{"compound": "orthorhombic Sr3SnS4", "space_group": "Pmmm", "method": "AFQMC on cohesion (with the RPA's size correction)", "auxiliary-field QMC cohesive energy E_coh [eV per atom]": 4.53, "fraction of the cohesive energy due to electron correlation [%]": 33}
{"compound": "rhombohedral barium titanate", "space_group": "R3m", "method": "AFQMC on cohesion (with the RPA's size correction)", "auxiliary-field QMC cohesive energy E_coh [eV per atom]": 6.36, "fraction of the cohesive energy due to electron correlation [%]": 41}
{"compound": "rhombohedral Al4C2SeS", "space_group": "R3m", "method": "AFQMC on cohesion (with the RPA's size correction)", "auxiliary-field QMC cohesive energy E_coh [eV per atom]": 5.07, "fraction of the cohesive energy due to electron correlation [%]": 33}
{"compound": "cubic double perovskite Rb2NaBiF6", "method": "AFQMC on cohesion (with the RPA's size correction)", "auxiliary-field QMC cohesive energy E_coh [eV per atom]": 3.835, "fraction of the cohesive energy due to electron correlation [%]": 36}
{"compound": "zinc metagermanate ilmenite", "method": "AFQMC on cohesion (with the RPA's size correction)", "auxiliary-field QMC cohesive energy E_coh [eV per atom]": 4.549, "fraction of the cohesive energy due to electron correlation [%]": 43}
{"compound": "AlSiCN", "space_group": "Pca21", "method": "AFQMC on cohesion (with the RPA's size correction)", "auxiliary-field QMC cohesive energy E_coh [eV per atom]": 6.113, "fraction of the cohesive energy due to electron correlation [%]": 33}
{"compound": "wulfenite (PbMoO4)", "space_group": "I41/a", "method": "AFQMC on cohesion (with the RPA's size correction)", "auxiliary-field QMC cohesive energy E_coh [eV per atom]": 5.35, "fraction of the cohesive energy due to electron correlation [%]": 58}
{"compound": "Ca2TiO4", "space_group": "I4/mmm", "method": "AFQMC on cohesion (with the RPA's size correction)", "auxiliary-field QMC cohesive energy E_coh [eV per atom]": 6.018, "fraction of the cohesive energy due to electron correlation [%]": 36}
{"compound": "tetragonal Ca3BN3", "space_group": "P4/mmm", "method": "AFQMC on cohesion (with the RPA's size correction)", "auxiliary-field QMC cohesive energy E_coh [eV per atom]": 4.90, "fraction of the cohesive energy due to electron correlation [%]": 39}
{"compound": "trigonal SrCa2P2", "space_group": "P-3m1", "method": "AFQMC on cohesion (with the RPA's size correction)", "auxiliary-field QMC cohesive energy E_coh [eV per atom]": 3.731, "fraction of the cohesive energy due to electron correlation [%]": 36}
{"compound": "MgPt3O6", "space_group": "Cmmm", "method": "AFQMC on cohesion (with the RPA's size correction)", "auxiliary-field QMC cohesive energy E_coh [eV per atom]": 4.68, "fraction of the cohesive energy due to electron correlation [%]": 59}
{"compound": "orthorhombic Sn2SeS", "space_group": "Pmc2_1", "method": "AFQMC on cohesion (with the RPA's size correction)", "auxiliary-field QMC cohesive energy E_coh [eV per atom]": 3.631, "fraction of the cohesive energy due to electron correlation [%]": 55}
{"compound": "trigonal CaCd2Sb2", "space_group": "P-3m1", "method": "AFQMC on cohesion (with the RPA's size correction)", "auxiliary-field QMC cohesive energy E_coh [eV per atom]": 2.43, "fraction of the cohesive energy due to electron correlation [%]": 54}
{"compound": "rhombohedral silicon phosphide", "space_group": "R3m", "method": "AFQMC on cohesion (with the RPA's size correction)", "auxiliary-field QMC cohesive energy E_coh [eV per atom]": 4.31, "fraction of the cohesive energy due to electron correlation [%]": 45.7}
{"compound": "orthorhombic PbS3", "space_group": "Aea2", "method": "AFQMC on cohesion (with the RPA's size correction)", "auxiliary-field QMC cohesive energy E_coh [eV per atom]": 3.341, "fraction of the cohesive energy due to electron correlation [%]": 60}
{"compound": "AgZn2GaSe4", "space_group": "I-42m", "method": "AFQMC on cohesion (with the RPA's size correction)", "auxiliary-field QMC cohesive energy E_coh [eV per atom]": 3.088, "fraction of the cohesive energy due to electron correlation [%]": 42}
{"compound": "hexagonal Al3BC3", "space_group": "P6_3/mmc", "method": "AFQMC on cohesion (with the RPA's size correction)", "auxiliary-field QMC cohesive energy E_coh [eV per atom]": 5.761, "fraction of the cohesive energy due to electron correlation [%]": 28}
{"compound": "MgSiAsP", "space_group": "Cc", "method": "AFQMC on cohesion (with the RPA's size correction)", "auxiliary-field QMC cohesive energy E_coh [eV per atom]": 3.65, "fraction of the cohesive energy due to electron correlation [%]": 44}
{"compound": "MgZnSe2", "space_group": "I-42d", "method": "AFQMC on cohesion (with the RPA's size correction)", "auxiliary-field QMC cohesive energy E_coh [eV per atom]": 3.216, "fraction of the cohesive energy due to electron correlation [%]": 33}
{"compound": "monoclinic AgZnGaS3", "space_group": "Cm", "method": "AFQMC on cohesion (with the RPA's size correction)", "auxiliary-field QMC cohesive energy E_coh [eV per atom]": 3.47, "fraction of the cohesive energy due to electron correlation [%]": 42}
{"compound": "SrSiN2", "space_group": "Cmce", "method": "AFQMC on cohesion (with the RPA's size correction)", "auxiliary-field QMC cohesive energy E_coh [eV per atom]": 5.397, "fraction of the cohesive energy due to electron correlation [%]": 40}
{"compound": "monoclinic Rb2Ba2O3", "space_group": "C2/m", "method": "AFQMC on cohesion (with the RPA's size correction)", "auxiliary-field QMC cohesive energy E_coh [eV per atom]": 3.95, "fraction of the cohesive energy due to electron correlation [%]": 46}
{"compound": "tetragonal thallium indium ditelluride", "method": "AFQMC on cohesion (with the RPA's size correction)", "auxiliary-field QMC cohesive energy E_coh [eV per atom]": 2.90, "fraction of the cohesive energy due to electron correlation [%]": 53.6}
{"compound": "tetragonal CuAlGeTe4", "space_group": "I-4", "method": "AFQMC on cohesion (with the RPA's size correction)", "auxiliary-field QMC cohesive energy E_coh [eV per atom]": 3.24, "fraction of the cohesive energy due to electron correlation [%]": 53}